compound & symmetry & functional & E_f [eV/atom] \\
\hline
Sn7Ge & Cm & PET-MAD-S 1.6 (machine-learned potential) & 0.0 \\